Calculated properties

When Co2NiSi6 in C2/m (Immm order) is calculated with PBEsol, the density of states within about 0.4 eV of the Fermi energy is 0.232 states/eV per atom.

When trigonal TaTiW₂ in P3̄m1 (+2% strain along the [112̄0] axis, no transverse cell relaxation) is calculated with PBE, the density of states within about 0.4 eV of the Fermi energy is 1.015 states/eV per atom.

When hexagonal Al₅Cu₂ in P6₃/mmc is calculated with r2SCAN, the density of states within about 0.4 eV of the Fermi energy is 0.329 states/eV per atom.

We ran MS2 on trigonal Al₂C₄Ta₃Ti₃ in P3̄m1 and found that its density of states within about 0.4 eV of the Fermi energy is 0.277 states/eV per atom.

We ran r2SCAN+SOC on HfRu3Nb2N6 in P3m1 and found that its density of states within about 0.4 eV of the Fermi energy is 0.411 states/eV per atom.

When hexagonal FeNiSn₂ in P6/mmm (under 6 GPa) is calculated with PBEsol, the density of states within about 0.4 eV of the Fermi energy is 0.739 states/eV per atom, the spin polarization near E_F is -25.83 % and the largest on-site spin moment is 1.619 μB.

We ran r2SCAN on orthorhombic NbO₈Ta₂W in Imm2 (+0.8% (001) biaxial strain) and found that its density of states within about 0.4 eV of the Fermi energy is 0.367 states/eV per atom.

We ran PBEsol on ZrSi6C5Ge2 in R3m and found that its density of states within about 0.4 eV of the Fermi energy is 0.227 states/eV per atom.

We ran PBE on orthorhombic CoFe₃Ni₅Pt₃ in Pmm2 ((001) plane strained biaxially by +3%, remaining dimensions unchanged) and found that its density of states within about 0.4 eV of the Fermi energy is 0.837 states/eV per atom, its spin polarization near E_F is -56.56 % and its largest on-site spin moment is 3.121 μB.

We ran LDA on tetragonal CdO₃Sn₂ in P4/nmm (cell parameters taken from Sn₂ZnO₃) and found that its density of states within about 0.4 eV of the Fermi energy is 0.210 states/eV per atom.

When cubic Al₄Mn in Im3̄m is calculated with PBEsol, the density of states within about 0.4 eV of the Fermi energy is 0.466 states/eV per atom and the largest on-site spin moment is 0.881 μB.

We ran revPBE+D3(BJ) on trigonal AgOSbTe in P3m1 (under 4 GPa) and found that its density of states within about 0.4 eV of the Fermi energy is 0.409 states/eV per atom.